{"compound": "orthorhombic SnGeSSe", "space_group": "Pmc2_1, #26", "method": "LDA", "conduction-band effective mass [m_e]": 0.33}
{"compound": "BN", "space_group": "P-6m2", "system": "sheet, 3 layers", "method": "LDA", "conduction-band effective mass [m_e]": 0.51}
{"compound": "SnGeTe2", "space_group": "Cm", "method": "PBEsol", "remark": "doubtful: the gap is so narrow that the bands may be inverted", "conduction-band effective mass [m_e]": 0.15}
{"compound": "monoclinic MgZnCd8Se10", "space_group": "Pm, #6", "method": "PBEsol", "conduction-band effective mass [m_e]": 0.06}
{"compound": "Ge2SSe", "space_group": "P21/m", "system": "sheet, 1 layer", "method": "LDA", "conduction-band effective mass [m_e]": 0.27}
{"compound": "rhombohedral SnSb2Se2Te2", "space_group": "R3m, #160", "system": "freestanding sheet, 1 ML", "method": "rVV10", "conduction-band effective mass [m_e]": 0.10}
{"compound": "Hf3ZrS8", "system": "freestanding sheet", "method": "r2SCAN", "remark": "doubtful", "conduction-band effective mass [m_e]": 0.50}
{"compound": "rhombohedral Sb2STe2", "space_group": "R3m, #160", "method": "PBE+D3(BJ)", "remark": "doubtful", "conduction-band effective mass [m_e]": 0.11}
{"compound": "rhombohedral Na4O12IBr3", "space_group": "R3, #146", "method": "PBE", "remark": "doubtful", "conduction-band effective mass [m_e]": 2.46}
{"compound": "hexagonal Sr2BrCl2I", "space_group": "P-6m2, #187", "method": "LDA", "conduction-band effective mass [m_e]": 0.42}
{"compound": "orthorhombic YScIn2AlN5", "space_group": "Imm2, #44", "method": "PBE", "conduction-band effective mass [m_e]": 0.21}
{"compound": "monoclinic Cd4SeS2Te", "space_group": "Pm, #6", "method": "PW91", "conduction-band effective mass [m_e]": 0.07}
{"compound": "rhombohedral ZnCd3TeSe3", "space_group": "R3m, #160", "method": "r2SCAN+D3(BJ)", "conduction-band effective mass [m_e]": 0.10}
{"compound": "2H-WSSe", "space_group": "P6_3mc, #186", "system": "freestanding sheet, 2-layer stack", "method": "rev-vdW-DF2", "remark": "doubtful", "conduction-band effective mass [m_e]": 0.62}
{"compound": "monoclinic Ge4SeS3", "space_group": "Pm, #6", "method": "rev-vdW-DF2", "conduction-band effective mass [m_e]": 0.26}
{"compound": "monoclinic In5GaSe6", "space_group": "Cm, #8", "method": "r2SCAN+D3(BJ)", "conduction-band effective mass [m_e]": 0.12}
{"compound": "monoclinic gallium selenide", "space_group": "C2/m, #12", "method": "r2SCAN", "conduction-band effective mass [m_e]": 0.30, "experiment": "GaSe (hexagonal, P63/mmc): electron mass 1.6 m_e (along c)"}
{"compound": "In3Al3P3SbAs2", "space_group": "P31m", "method": "LAK", "conduction-band effective mass [m_e]": 0.18}
{"compound": "tetragonal Tl2AlInSe4", "space_group": "I-42m, #121", "method": "PBEsol", "conduction-band effective mass [m_e]": 0.33}
{"compound": "In4TeSe2S", "space_group": "Pm", "system": "sheet, 1 layer", "method": "PBE+D3(BJ)", "conduction-band effective mass [m_e]": 0.20}
{"compound": "monoclinic MgCd4ZnSeS5", "space_group": "Pm, #6", "method": "LDA", "conduction-band effective mass [m_e]": 0.13}
{"compound": "tetragonal HZO", "space_group": "I4_1/a, #88", "method": "PBEsol", "remark": "doubtful", "conduction-band effective mass [m_e]": 0.81}
{"compound": "MgCdZn2Te4", "space_group": "Cm", "method": "GLLB-SC", "conduction-band effective mass [m_e]": 0.12}
{"compound": "trigonal In2GaAl3N6", "space_group": "P31m, #157", "method": "LDA", "conduction-band effective mass [m_e]": 0.20}